Relaxed structures from a DFT study of interstitial B at the coincidence interface of Pnma NiSi(010) with Ta-terminated WC-type TaN(0001)

They can include metastable forms and reference structures, such as a clean host or a free molecule. Learned potentials proposed many of the starting structures, and made any amorphous part.

A slab (BN57Ni72Si72Ta76), relaxed in r2SCAN with the first 58 atoms held:
278
Lattice="5.1101 5.5699 0 -15.3303 11.1397 0 0 0 34.4" pbc="T T F"
N -0.074 0.085 13.691
N -1.903 2.437 13.698
N 1.021 2.714 13.693
N -3.801 4.75 13.738
N -0.84 5.051 13.725
N 2.139 5.364 13.677
N 0.242 7.666 13.691
N -10.554 9.184 13.733
N -7.588 9.476 13.725
N -4.634 9.766 13.745
N -12.416 11.509 13.699
N -9.488 11.824 13.68
N -6.497 12.125 13.7
N -11.359 14.149 13.678
N -8.415 14.457 13.674
N -8.675 6.841 13.757
N -5.695 7.109 13.754
N -2.747 7.384 13.77
N -1.7 10.045 13.775
Ta 0.819 4.392 15.137
Ta 1.862 7.042 15.098
Ta -7.904 11.197 15.1
Ta -12.706 13.131 15.128
Ta -9.766 13.466 15.105
Ta -6.839 13.784 15.136
Ta -0.34 1.745 15.156
Ta -2.147 4.115 15.248
Ta 3.726 4.629 15.182
Ta -7.13 6.185 15.24
Ta -4.139 6.348 15.224
Ta -1.116 6.737 15.195
Ta -8.928 8.512 15.241
Ta -5.986 8.781 15.188
Ta -3.072 9.076 15.245
Ta -0.087 9.301 15.15
Ta -13.846 10.562 15.159
Ta -10.824 10.837 15.226
Ta -4.951 11.445 15.183
Si 2.403 5.701 17.246
Ni -6.505 12.171 17.19
Ni 1.123 1.718 17.268
Si -0.159 3.743 17.339
Ni 0.737 7.537 17.307
Si -10.601 8.76 17.346
Si -7.922 10.109 17.319
Si -12.514 11.301 17.301
Si -9.82 14.911 17.269
Ni -1.857 2.303 17.388
Si -2.525 5.937 17.367
Si -5.017 9.732 17.426
Si -2.6 10.581 17.409
Ni -8.991 12.522 17.361
Ni -11.563 13.456 17.361
Si -5.064 4.278 17.529
Ni -9.11 6.964 17.486
Ni -4.237 7.472 17.526
Ni -6.747 7.99 17.485
Ni -1.676 8.162 17.463
B -7.378 7.796 5.212
Ta -0.314 1.747 6.506
Ta -5.169 3.785 6.535
Ta -2.191 4.081 6.525
Ta 0.766 4.38 6.511
Ta 3.722 4.681 6.502
Ta -7.038 6.082 6.523
Ta -4.034 6.397 6.534
Ta -1.12 6.714 6.533
Ta 1.831 7.019 6.511
Ta -8.973 8.507 6.516
Ta -5.938 8.792 6.517
Ta -3.021 9.057 6.549
Ta -13.761 10.547 6.502
Ta -10.808 10.837 6.509
Ta -7.845 11.156 6.517
Ta -4.908 11.401 6.529
Ta -12.684 13.184 6.5
Ta -9.722 13.476 6.504
Ta -6.781 13.769 6.519
N -0.048 0.087 7.972
N -1.933 2.429 7.983
N 1.028 2.724 7.975
N -3.81 4.765 8.003
N -0.855 5.064 7.994
N 2.102 5.361 7.977
N -8.664 6.818 7.986
N -5.698 7.106 7.988
N -2.737 7.399 8.009
N 0.216 7.702 7.995
N -10.567 9.187 7.987
N -7.585 9.463 7.978
N -4.604 9.76 8.002
N -1.657 10.015 8.012
N -12.419 11.522 7.971
N -9.462 11.817 7.973
N -6.508 12.102 7.983
N -11.344 14.16 7.968
N -8.386 14.453 7.975
Ta -0.329 1.747 9.383
Ta -5.171 3.791 9.416
Ta -2.212 4.088 9.406
Ta 0.747 4.384 9.388
Ta 3.705 4.679 9.378
Ta -7.053 6.138 9.419
Ta -4.099 6.429 9.421
Ta -1.137 6.723 9.413
Ta 1.822 7.021 9.389
Ta -8.934 8.485 9.403
Ta -5.979 8.773 9.413
Ta -3.02 9.066 9.43
Ta -13.778 10.544 9.38
Ta -10.82 10.838 9.391
Ta -7.861 11.122 9.394
Ta -4.9 11.418 9.412
Ta -12.701 13.181 9.378
Ta -9.743 13.475 9.38
Ta -6.786 13.766 9.396
N -0.054 0.085 10.826
N -1.932 2.432 10.837
N 1.022 2.724 10.827
N 2.1 5.359 10.827
N -10.544 9.175 10.843
N -7.587 9.459 10.849
N -12.426 11.516 10.829
N -9.471 11.808 10.831
N -6.508 12.104 10.841
N -11.352 14.158 10.822
N -8.392 14.453 10.825
N -3.821 4.77 10.866
N -0.863 5.065 10.853
N -8.66 6.827 10.861
N -5.708 7.113 10.869
N -2.75 7.407 10.874
N 0.212 7.702 10.851
N -4.629 9.754 10.866
N -1.674 10.047 10.876
Ta -0.326 1.747 12.27
Ta -5.169 3.787 12.303
Ta -2.206 4.087 12.306
Ta 0.755 4.381 12.275
Ta 3.706 4.677 12.268
Ta -7.055 6.138 12.327
Ta -4.094 6.425 12.325
Ta -1.135 6.719 12.305
Ta 1.833 7.02 12.265
Ta -8.935 8.492 12.308
Ta -5.978 8.776 12.309
Ta -3.019 9.065 12.332
Ta -13.777 10.541 12.271
Ta -10.822 10.831 12.289
Ta -7.861 11.127 12.271
Ta -4.901 11.421 12.303
Ta -12.702 13.177 12.263
Ta -9.748 13.474 12.255
Ta -6.784 13.772 12.28
Si -0.547 1.054 18.804
Ni 3.729 4.474 18.802
Si 2.02 2.976 18.874
Ni -14.127 10.656 18.909
Si -7.921 13.858 18.858
Si -3.301 3.029 19.012
Ni -1.589 4.533 19.006
Ni 0.965 5.111 18.954
Si -0.67 6.734 18.993
Ni -11.551 10.015 19.029
Si -10.634 12.147 18.974
Ni -4.058 5.28 19.214
Si -5.77 6.776 19.165
Si -8.233 8.351 19.19
Si -3.162 8.53 19.223
Ni -6.533 10.003 19.183
Si -5.616 12.19 19.24
Ni -1.457 10.083 19.287
Ni -8.999 10.611 19.26
Ni -3.973 10.69 19.326
Ni 1.032 1.656 20.541
Ni -1.58 2.326 20.52
Si 2.675 5.702 20.506
Ni -11.698 13.507 20.531
Si -10.003 15.001 20.544
Si 0.103 3.827 20.598
Si -12.575 11.317 20.607
Ni 0.978 7.247 20.678
Ni -9.124 12.821 20.676
Si -4.971 3.887 20.849
Si -2.412 5.779 20.778
Ni -1.549 7.943 20.824
Si -10.058 9.381 20.778
Si -7.452 11.273 20.845
Ni -6.624 13.473 20.816
Si -7.488 5.746 20.943
Ni -9.189 7.219 20.937
Ni -4.114 7.265 20.901
Si -4.988 9.443 20.924
Ni -6.649 7.921 20.95
Si -0.591 1.068 22.186
Si 1.996 2.925 22.195
Ni 3.669 4.453 22.184
Ni -14.214 10.731 22.244
Si -3.121 2.925 22.322
Ni -1.439 4.44 22.331
Ni 1.105 5.111 22.254
Si -10.792 12.263 22.274
Si -8.255 14.134 22.342
Si -0.567 6.634 22.409
Ni -11.671 10.06 22.355
Ni -9.121 10.725 22.391
Ni -3.991 5.129 22.498
Si -3.118 8.518 22.547
Si -5.701 12.206 22.532
Si -5.68 6.643 22.599
Si -8.235 8.535 22.568
Ni -6.55 10.03 22.596
Ni -1.432 10.025 22.581
Ni -4 10.694 22.603
Ni 1.024 1.678 23.886
Ni -1.504 2.311 23.89
Si 0.181 3.826 23.937
Si 2.702 5.636 23.912
Ni -11.785 13.534 23.91
Si -10.102 15.069 23.924
Ni 1.069 7.194 23.999
Si -12.592 11.351 23.978
Ni -9.232 12.889 23.984
Si -2.352 5.707 24.09
Si -10.138 9.488 24.067
Si -7.584 11.358 24.149
Ni -6.69 13.55 24.099
Si -4.892 3.843 24.195
Ni -9.224 7.25 24.182
Ni -4.036 7.22 24.208
Ni -1.465 7.896 24.153
Si -7.513 5.702 24.304
Ni -6.641 7.893 24.284
Si -4.968 9.421 24.286
Si -0.646 0.999 25.482
Ni -14.201 10.769 25.534
Si -2.934 2.833 25.612
Ni -1.324 4.436 25.62
Ni 3.616 4.401 25.589
Ni 1.157 4.997 25.603
Ni -9.205 10.774 25.675
Si -10.746 12.47 25.653
Si -8.31 14.219 25.668
Si 1.925 2.757 25.76
Si -0.412 6.578 25.774
Si -3.036 8.557 25.799
Si -8.375 8.665 25.769
Ni -6.645 10.095 25.813
Ni -11.713 10.206 25.773
Si -5.791 12.263 25.787
Ni -3.886 5.032 25.898
Si -5.601 6.549 25.906
Ni -1.306 9.99 25.946
Ni -4.066 10.746 25.914
Ni 1.415 7.019 27.227
Ni -6.761 7.96 27.159
Ni 0.697 1.363 27.284
Ni -3.978 7.245 27.303
Ni -9.338 7.407 27.309
Ni -1.384 7.797 27.339
Si -12.573 11.655 27.345
Ni -6.872 13.571 27.311
Ni -11.617 13.805 27.34
Si 0.044 3.615 27.405
Si -2.241 5.771 27.444
Si -4.713 3.524 27.489
Si -7.58 5.977 27.515
Si -10.199 9.464 27.484
Si -10.34 15.859 27.499
Si 2.303 4.777 27.624
Si -5.084 9.266 27.582
Si -8.015 11.507 27.571
Ni -2.404 3.579 27.718
Si -1.514 1.456 27.843
Ni -10.303 11.681 27.759
Ni -2.95 9.494 27.896
Ni -5.87 11.284 27.864
Si -9.24 13.713 27.884

A slab (BN57Ni72Si72Ta76), relaxed in r2SCAN with the first 58 atoms held:
278
Lattice="5.1101 5.5699 0 -15.3303 11.1397 0 0 0 34.4" pbc="T T F"
N -0.074 0.085 13.691
N -1.903 2.437 13.698
N 1.021 2.714 13.693
N -3.801 4.75 13.738
N -0.84 5.051 13.725
N 2.139 5.364 13.677
N 0.242 7.666 13.691
N -10.554 9.184 13.733
N -7.588 9.476 13.725
N -4.634 9.766 13.745
N -12.416 11.509 13.699
N -9.488 11.824 13.68
N -6.497 12.125 13.7
N -11.359 14.149 13.678
N -8.415 14.457 13.674
N -8.675 6.841 13.757
N -5.695 7.109 13.754
N -2.747 7.384 13.77
N -1.7 10.045 13.775
Ta 0.819 4.392 15.137
Ta 1.862 7.042 15.098
Ta -7.904 11.197 15.1
Ta -12.706 13.131 15.128
Ta -9.766 13.466 15.105
Ta -6.839 13.784 15.136
Ta -0.34 1.745 15.156
Ta -2.147 4.115 15.248
Ta 3.726 4.629 15.182
Ta -7.13 6.185 15.24
Ta -4.139 6.348 15.224
Ta -1.116 6.737 15.195
Ta -8.928 8.512 15.241
Ta -5.986 8.781 15.188
Ta -3.072 9.076 15.245
Ta -0.087 9.301 15.15
Ta -13.846 10.562 15.159
Ta -10.824 10.837 15.226
Ta -4.951 11.445 15.183
Si 2.403 5.701 17.246
Ni -6.505 12.171 17.19
Ni 1.123 1.718 17.268
Si -0.159 3.743 17.339
Ni 0.737 7.537 17.307
Si -10.601 8.76 17.346
Si -7.922 10.109 17.319
Si -12.514 11.301 17.301
Si -9.82 14.911 17.269
Ni -1.857 2.303 17.388
Si -2.525 5.937 17.367
Si -5.017 9.732 17.426
Si -2.6 10.581 17.409
Ni -8.991 12.522 17.361
Ni -11.563 13.456 17.361
Si -5.064 4.278 17.529
Ni -9.11 6.964 17.486
Ni -4.237 7.472 17.526
Ni -6.747 7.99 17.485
Ni -1.676 8.162 17.463
B -5.637 7.094 5.151
Ta -0.314 1.742 6.501
Ta -5.191 3.822 6.54
Ta -2.186 4.074 6.523
Ta 0.77 4.381 6.508
Ta 3.723 4.674 6.499
Ta -7.069 6.111 6.492
Ta -4.053 6.403 6.508
Ta -1.109 6.736 6.535
Ta 1.821 7.03 6.512
Ta -8.896 8.474 6.534
Ta -5.971 8.793 6.492
Ta -3.052 9.032 6.547
Ta -13.751 10.538 6.499
Ta -10.787 10.823 6.51
Ta -7.851 11.136 6.524
Ta -4.896 11.427 6.545
Ta -12.679 13.175 6.5
Ta -9.72 13.472 6.501
Ta -6.75 13.763 6.514
N -0.047 0.084 7.968
N -1.931 2.431 7.98
N 1.029 2.722 7.97
N -3.812 4.752 8.012
N -0.852 5.065 7.989
N 2.102 5.362 7.972
N -8.675 6.832 8.014
N -5.709 7.11 8.009
N -2.729 7.411 8.021
N 0.215 7.707 7.99
N -10.53 9.17 7.983
N -7.6 9.47 8.005
N -4.61 9.756 8.017
N -1.666 10.025 8.008
N -12.415 11.515 7.97
N -9.458 11.811 7.979
N -6.502 12.104 7.994
N -11.342 14.155 7.967
N -8.381 14.449 7.971
Ta -0.328 1.745 9.38
Ta -5.172 3.793 9.414
Ta -2.212 4.089 9.404
Ta 0.748 4.384 9.386
Ta 3.706 4.678 9.376
Ta -7.053 6.136 9.413
Ta -4.097 6.429 9.415
Ta -1.139 6.726 9.411
Ta 1.823 7.022 9.388
Ta -8.936 8.487 9.413
Ta -5.977 8.774 9.409
Ta -3.02 9.068 9.427
Ta -13.775 10.541 9.377
Ta -10.816 10.834 9.388
Ta -7.859 11.126 9.399
Ta -4.901 11.416 9.419
Ta -12.699 13.178 9.376
Ta -9.741 13.473 9.377
Ta -6.781 13.766 9.392
N -0.054 0.083 10.825
N -1.932 2.431 10.836
N 1.022 2.723 10.825
N 2.1 5.359 10.825
N -10.543 9.175 10.846
N -12.425 11.515 10.828
N -9.472 11.808 10.832
N -6.508 12.107 10.846
N -11.352 14.156 10.82
N -8.392 14.452 10.825
N -3.82 4.77 10.866
N -0.862 5.065 10.853
N -8.659 6.826 10.871
N -5.708 7.112 10.869
N -2.749 7.406 10.876
N 0.212 7.703 10.851
N -7.585 9.461 10.856
N -4.629 9.752 10.872
N -1.675 10.047 10.879
Ta -0.326 1.746 12.269
Ta -5.169 3.788 12.302
Ta -2.205 4.087 12.304
Ta 0.755 4.381 12.274
Ta 3.706 4.677 12.267
Ta -7.055 6.138 12.325
Ta -4.094 6.425 12.322
Ta -1.135 6.72 12.303
Ta 1.833 7.02 12.264
Ta -8.934 8.492 12.311
Ta -5.978 8.776 12.309
Ta -3.019 9.065 12.331
Ta -13.777 10.54 12.27
Ta -10.822 10.831 12.289
Ta -7.861 11.127 12.273
Ta -4.901 11.421 12.305
Ta -12.703 13.177 12.261
Ta -9.748 13.474 12.254
Ta -6.784 13.773 12.28
Si -0.547 1.052 18.802
Ni 3.73 4.473 18.801
Si 2.02 2.976 18.873
Ni -14.126 10.657 18.908
Si -7.917 13.856 18.855
Si -3.301 3.03 19.011
Ni -1.588 4.533 19.006
Ni 0.965 5.111 18.953
Si -0.67 6.733 18.992
Ni -11.551 10.014 19.028
Si -10.634 12.146 18.972
Ni -4.058 5.28 19.213
Si -5.77 6.775 19.163
Si -8.233 8.351 19.189
Si -3.163 8.531 19.222
Ni -6.533 10.003 19.183
Si -5.615 12.19 19.24
Ni -1.457 10.083 19.286
Ni -8.999 10.612 19.259
Ni -3.973 10.69 19.325
Ni 1.032 1.655 20.538
Ni -1.579 2.326 20.517
Si 2.676 5.702 20.503
Ni -11.698 13.507 20.528
Si -10.003 15 20.542
Si 0.104 3.826 20.596
Si -12.574 11.317 20.605
Ni 0.978 7.246 20.676
Ni -9.123 12.821 20.674
Si -4.97 3.886 20.847
Si -2.412 5.779 20.776
Ni -1.549 7.943 20.822
Si -10.058 9.38 20.776
Si -7.452 11.274 20.844
Ni -6.623 13.473 20.815
Si -7.487 5.746 20.942
Ni -9.189 7.219 20.935
Ni -4.114 7.265 20.899
Ni -6.649 7.921 20.948
Si -4.988 9.443 20.922
Si -0.591 1.067 22.183
Si 1.997 2.925 22.192
Ni 3.669 4.452 22.181
Ni -14.214 10.731 22.241
Si -3.12 2.925 22.318
Ni -1.438 4.439 22.328
Ni 1.106 5.11 22.251
Si -10.792 12.262 22.271
Si -8.255 14.134 22.34
Si -0.567 6.633 22.405
Ni -11.671 10.06 22.352
Ni -9.121 10.725 22.389
Ni -3.991 5.129 22.495
Si -3.117 8.517 22.544
Si -5.701 12.205 22.53
Si -5.68 6.642 22.596
Si -8.235 8.535 22.566
Ni -6.55 10.03 22.594
Ni -1.432 10.024 22.578
Ni -3.999 10.694 22.601
Ni 1.025 1.677 23.882
Ni -1.503 2.311 23.886
Si 0.182 3.825 23.934
Si 2.703 5.635 23.909
Ni -11.784 13.534 23.906
Si -10.102 15.069 23.921
Ni 1.07 7.193 23.995
Si -12.592 11.351 23.975
Ni -9.232 12.889 23.981
Si -2.351 5.706 24.086
Ni -1.464 7.895 24.15
Si -10.137 9.487 24.064
Si -7.584 11.358 24.146
Ni -6.69 13.55 24.096
Si -4.891 3.842 24.191
Ni -9.223 7.249 24.179
Ni -4.035 7.219 24.204
Si -7.512 5.701 24.301
Ni -6.641 7.892 24.281
Si -4.967 9.42 24.283
Si -0.646 0.998 25.479
Ni -14.2 10.769 25.531
Si -2.933 2.833 25.608
Ni -1.323 4.434 25.616
Ni 3.616 4.4 25.586
Ni 1.158 4.996 25.599
Si -10.745 12.469 25.649
Ni -9.204 10.773 25.672
Si -8.31 14.218 25.665
Si 1.925 2.756 25.757
Si -0.411 6.577 25.77
Si -3.035 8.557 25.794
Si -8.374 8.665 25.765
Ni -6.645 10.094 25.809
Ni -11.713 10.205 25.769
Si -5.791 12.262 25.782
Ni -3.885 5.031 25.894
Si -5.6 6.547 25.902
Ni -1.305 9.988 25.942
Ni -4.065 10.746 25.91
Ni 1.416 7.018 27.222
Ni -6.76 7.959 27.154
Ni 0.698 1.362 27.28
Ni -3.977 7.244 27.297
Ni -9.337 7.406 27.304
Ni -1.384 7.796 27.333
Si -12.572 11.654 27.341
Ni -6.87 13.57 27.306
Ni -11.615 13.804 27.336
Si 0.044 3.614 27.401
Si -2.24 5.771 27.439
Si -4.712 3.523 27.485
Si -7.58 5.976 27.511
Si -10.199 9.463 27.481
Si -10.34 15.858 27.496
Si 2.303 4.776 27.621
Si -5.084 9.265 27.577
Si -8.014 11.506 27.568
Ni -2.404 3.578 27.713
Si -1.513 1.455 27.84
Ni -10.303 11.68 27.755
Ni -2.949 9.493 27.89
Ni -5.869 11.283 27.859
Si -9.24 13.712 27.88

A slab (BN57Ni72Si72Ta76), relaxed in r2SCAN with the first 58 atoms held:
278
Lattice="5.1101 5.5699 0 -15.3303 11.1397 0 0 0 34.4" pbc="T T F"
N -0.074 0.085 13.691
N -1.903 2.437 13.698
N 1.021 2.714 13.693
N -3.801 4.75 13.738
N -0.84 5.051 13.725
N 2.139 5.364 13.677
N 0.242 7.666 13.691
N -10.554 9.184 13.733
N -7.588 9.476 13.725
N -4.634 9.766 13.745
N -12.416 11.509 13.699
N -9.488 11.824 13.68
N -6.497 12.125 13.7
N -11.359 14.149 13.678
N -8.415 14.457 13.674
N -8.675 6.841 13.757
N -5.695 7.109 13.754
N -2.747 7.384 13.77
N -1.7 10.045 13.775
Ta 0.819 4.392 15.137
Ta 1.862 7.042 15.098
Ta -7.904 11.197 15.1
Ta -12.706 13.131 15.128
Ta -9.766 13.466 15.105
Ta -6.839 13.784 15.136
Ta -0.34 1.745 15.156
Ta -2.147 4.115 15.248
Ta 3.726 4.629 15.182
Ta -7.13 6.185 15.24
Ta -4.139 6.348 15.224
Ta -1.116 6.737 15.195
Ta -8.928 8.512 15.241
Ta -5.986 8.781 15.188
Ta -3.072 9.076 15.245
Ta -0.087 9.301 15.15
Ta -13.846 10.562 15.159
Ta -10.824 10.837 15.226
Ta -4.951 11.445 15.183
Si 2.403 5.701 17.246
Ni -6.505 12.171 17.19
Ni 1.123 1.718 17.268
Si -0.159 3.743 17.339
Ni 0.737 7.537 17.307
Si -10.601 8.76 17.346
Si -7.922 10.109 17.319
Si -12.514 11.301 17.301
Si -9.82 14.911 17.269
Ni -1.857 2.303 17.388
Si -2.525 5.937 17.367
Si -5.017 9.732 17.426
Si -2.6 10.581 17.409
Ni -8.991 12.522 17.361
Ni -11.563 13.456 17.361
Si -5.064 4.278 17.529
Ni -9.11 6.964 17.486
Ni -4.237 7.472 17.526
Ni -6.747 7.99 17.485
Ni -1.676 8.162 17.463
Ta -0.317 1.745 6.504
Ta -5.16 3.797 6.535
Ta -2.203 4.093 6.522
Ta 0.757 4.385 6.508
Ta 3.72 4.674 6.5
Ta -7.036 6.136 6.544
Ta -4.082 6.434 6.542
Ta -1.127 6.73 6.529
Ta 1.832 7.024 6.513
Ta -8.913 8.476 6.529
Ta -5.958 8.771 6.54
Ta -3.004 9.069 6.544
Ta -13.758 10.533 6.501
Ta -10.797 10.822 6.509
Ta -7.837 11.113 6.519
Ta -4.88 11.408 6.534
Ta -12.685 13.173 6.5
Ta -9.722 13.462 6.502
Ta -6.761 13.753 6.514
N -0.048 0.083 7.969
N -1.935 2.432 7.981
N 1.026 2.723 7.971
N -3.819 4.775 8.005
N -0.861 5.069 7.99
N 2.1 5.362 7.974
N -8.652 6.82 8.007
N -5.698 7.114 8.014
N -2.743 7.412 8.011
N 0.214 7.707 7.996
N -10.532 9.165 7.986
N -7.575 9.456 7.999
N -4.619 9.752 8.011
N -1.666 10.049 8.014
N -12.418 11.513 7.971
N -9.458 11.803 7.977
N -6.498 12.096 7.99
N -11.344 14.153 7.967
N -8.382 14.444 7.972
Ta -0.329 1.746 9.38
Ta -5.173 3.797 9.415
Ta -2.214 4.091 9.402
Ta 0.746 4.385 9.385
Ta 3.705 4.677 9.376
Ta -7.054 6.139 9.427
Ta -4.097 6.434 9.424
Ta -1.139 6.729 9.409
Ta 1.821 7.023 9.388
Ta -8.934 8.484 9.41
Ta -5.976 8.777 9.42
Ta -3.021 9.071 9.427
Ta -13.776 10.539 9.378
Ta -10.817 10.83 9.387
Ta -7.858 11.123 9.395
Ta -4.899 11.416 9.414
Ta -12.701 13.177 9.376
Ta -9.742 13.469 9.376
Ta -6.782 13.762 9.39
N -0.055 0.083 10.824
N -1.933 2.433 10.835
N 1.022 2.723 10.825
N 2.099 5.359 10.825
N -10.544 9.173 10.845
N -12.426 11.514 10.828
N -9.472 11.806 10.831
N -6.507 12.104 10.843
N -11.352 14.155 10.82
N -8.392 14.45 10.824
N -3.821 4.771 10.867
N -0.863 5.066 10.851
N -8.66 6.827 10.871
N -5.705 7.114 10.878
N -2.748 7.409 10.877
N 0.211 7.704 10.851
N -7.586 9.46 10.856
N -4.627 9.754 10.873
N -1.673 10.047 10.881
Ta -0.326 1.747 12.269
Ta -5.168 3.787 12.303
Ta -2.205 4.087 12.304
Ta 0.755 4.381 12.273
Ta 3.706 4.676 12.266
Ta -7.055 6.138 12.331
Ta -4.093 6.426 12.326
Ta -1.135 6.72 12.303
Ta 1.833 7.02 12.264
Ta -8.935 8.492 12.311
Ta -5.978 8.777 12.313
Ta -3.019 9.066 12.332
Ta -13.778 10.54 12.269
Ta -10.822 10.831 12.289
Ta -7.861 11.127 12.272
Ta -4.901 11.421 12.305
Ta -12.703 13.176 12.261
Ta -9.748 13.473 12.253
Ta -6.784 13.772 12.279
Si -0.545 1.046 18.796
Ni 3.73 4.469 18.8
Si 2.022 2.973 18.874
Ni -14.123 10.649 18.91
Si -7.924 13.857 18.865
Si -3.303 3.033 19.01
Ni -1.59 4.534 19.007
Ni 0.963 5.109 18.952
Si -0.672 6.734 18.992
Ni -11.548 10.012 19.031
Si -10.631 12.144 18.974
Ni -4.059 5.284 19.212
Si -5.767 6.782 19.166
Si -8.234 8.355 19.191
Si -3.165 8.535 19.222
Ni -6.531 10.008 19.182
Si -5.615 12.195 19.241
Ni -1.458 10.089 19.286
Ni -8.995 10.614 19.261
Ni -3.972 10.696 19.327
Ni 1.032 1.645 20.533
Ni -1.582 2.32 20.508
Si 2.674 5.698 20.499
Ni -11.697 13.498 20.529
Si -10.001 14.989 20.543
Si 0.102 3.817 20.587
Si -12.573 11.306 20.611
Ni 0.976 7.247 20.672
Ni -9.121 12.814 20.687
Si -4.975 3.892 20.847
Si -2.418 5.786 20.775
Ni -1.552 7.949 20.822
Si -10.051 9.389 20.79
Ni -6.617 13.474 20.819
Si -7.482 5.759 20.942
Ni -9.187 7.227 20.939
Ni -4.116 7.274 20.905
Ni -6.646 7.931 20.948
Si -4.988 9.453 20.925
Si -7.448 11.27 20.856
Si -0.594 1.053 22.17
Si 1.992 2.913 22.186
Ni 3.665 4.439 22.174
Ni 1.101 5.102 22.238
Ni -14.216 10.716 22.243
Si -3.124 2.932 22.308
Ni -1.442 4.438 22.316
Si -10.794 12.248 22.276
Si -0.57 6.629 22.395
Ni -11.668 10.051 22.365
Ni -9.112 10.723 22.418
Si -8.244 14.12 22.354
Ni -3.996 5.139 22.495
Si -3.12 8.538 22.549
Si -5.701 12.219 22.548
Si -5.677 6.666 22.614
Si -8.217 8.537 22.577
Ni -6.54 10.041 22.608
Ni -1.431 10.041 22.58
Ni -3.997 10.709 22.592
Ni 1.012 1.661 23.871
Ni -1.511 2.297 23.866
Si 0.173 3.809 23.914
Si 2.695 5.628 23.891
Ni -11.798 13.519 23.902
Si -10.114 15.048 23.913
Ni 1.07 7.19 23.972
Si -12.604 11.333 23.984
Ni -9.228 12.87 23.986
Si -2.356 5.714 24.075
Ni -1.464 7.896 24.134
Si -10.127 9.46 24.072
Ni -6.688 13.543 24.144
Si -4.891 3.841 24.184
Ni -4.024 7.25 24.222
Ni -9.208 7.257 24.182
Si -7.552 11.349 24.197
Si -7.503 5.718 24.305
Ni -6.624 7.917 24.318
Si -4.965 9.465 24.314
Si -0.672 0.99 25.466
Ni -14.229 10.757 25.53
Si -2.94 2.825 25.591
Ni -1.33 4.42 25.589
Ni 3.595 4.388 25.573
Ni 1.148 4.985 25.571
Si -10.766 12.432 25.631
Si 1.896 2.744 25.744
Si -0.415 6.558 25.726
Ni -9.212 10.75 25.656
Si -8.362 14.212 25.663
Si -8.351 8.62 25.845
Si -3.011 8.598 25.81
Ni -11.735 10.176 25.796
Ni -3.867 5.032 25.882
Si -5.576 6.547 25.888
Ni -1.263 9.999 25.925
Ni -6.633 10.116 25.892
Ni -4.016 10.765 25.907
Si -5.72 12.325 25.866
Ni 1.389 7.021 27.199
Ni -6.634 7.974 27.204
Ni 0.643 1.353 27.271
Ni -3.97 7.28 27.3
Ni -1.35 7.763 27.298
Si -12.642 11.645 27.322
Ni -7.006 13.591 27.323
Ni -11.644 13.771 27.304
Si 0.027 3.613 27.389
Si -2.244 5.772 27.417
Si -10.2 9.361 27.413
Si -4.729 3.537 27.493
Ni -9.196 7.343 27.485
Si -10.389 15.843 27.491
Si 2.275 4.787 27.601
Si -8.11 11.49 27.58
Ni -2.425 3.586 27.697
Si -5.006 9.354 27.702
Ni -10.392 11.595 27.724
Si -1.553 1.462 27.847
Si -7.313 6.005 27.795
Ni -2.792 9.501 27.926
Ni -5.953 11.388 27.93
Si -9.34 13.666 27.896
B -4.054 11.045 28.282
